Calculated properties

We ran DFT-r2SCAN on Mn4Fe2GeSi [P-4m2, #115] and found that its bulk modulus is 114 GPa. We ran DFT-r2SCAN on Ba2Ge5N8 [Pmn2_1, #31] and found that its mean Bader basin volume (Ba) is 24.5 Å³, its mean Bader basin volume (Ge) is 8.9 Å³ and its mean Bader basin volume (N) is 15.4 Å³. When Sc2RuGa [P4/mmm] is calculated with DFT-r2SCAN, the reflectance (450 nm) is 46 %, the reflectance (550 nm) is 50 %, the reflectance (633 nm) is 49 % and the reflectance (650 nm) is 50 %. When Rb2NpO2F4 [C2/m, #12] is calculated with r2SCAN+U, the quadrupole coupling size (O) is 1.92 MHz, the highest NQR line (O) is 0.576 MHz, the field gradient Vzz (F) is -3.89 ×10²¹ V/m² and the field gradient's asymmetry (F) is 0.97. When La8Zn2Ge [C2/m] is calculated with DFT-r2SCAN, the bulk modulus is 34 GPa. When AgIn4Bi [C2/m, #12] is calculated with DFT-r2SCAN, the states at the Fermi level is 0.38 per eV per atom. We ran r2SCAN+rVV10 on CuPS4 [C2/c] and found that its bulk modulus is 18 GPa. We ran r2SCAN+rVV10 on C10H9BrN4S [P-1, #2] and found that its electron mass (at 21° from the normal to the bc plane) is 1.9 m_e, its electron mass (at 13° from [01−1]) is 7.2 m_e and its electron mass (at 28° from [011]) is 41 m_e. When Fe2NiRh9 [P4/mmm, #123] is calculated with DFT-r2SCAN, the states at the Fermi level per eV per atom of its element (Fe 3d) is 0.51, the states at the Fermi level per eV per atom of its element (Ni 3d) is 1.11 and the states at the Fermi level per eV per atom of its element (Rh 4d) is 0.94. We ran r2SCAN+rVV10 on C6H4BF3N2Se [P-1, #2] and found that its gap slope with pressure is -102 meV/GPa, its calculated gap slope with log volume is 1.44 eV, its calculated least direct gap slope with log volume is 1.14 eV and its hydrostatic bulk modulus is 14.1 GPa. We ran r2SCAN+rVV10 on PSF3 [P2_1/c, #14] and found that its field gradient Vzz (P) is -7.99 ×10²¹ V/m², its field gradient's asymmetry (P) is 0.02, its field gradient Vzz (S) is 18.1 ×10²¹ V/m², its field gradient's asymmetry (S) is 0.03, its quadrupole coupling size (S) is 30.4 MHz and its highest NQR line (S) is 15.2 MHz. We ran DFT-r2SCAN on La12MgFe6 [Im-3, #204] and found that its net magnetic moment is 0.00 μB per atom.